Computed values

## monoclinic B4N3P [Pm]
TASK results
average electron effective mass: 0.41 mₑ